Simulation summary

La5Rh2O12 (C2/m)
functional: r²SCAN
mean-field ordering temperature: 176 K
T_CW: 96 K

monoclinic MnSb2S4 (C2/m)
functional: r2SCAN+rVV10
DOS effective mass m_d* of the conduction band: 1.5 m_0
N_c at 300 K: 4.8e+19 cm⁻³
ΔE to next CB (same spin): 0.01 eV
hole effective mass: 0.81 m_0
hole DOS mass m_dh: 1.0 m_0
effective DOS N_v (T = 300 K): 2.6e+19 cm⁻³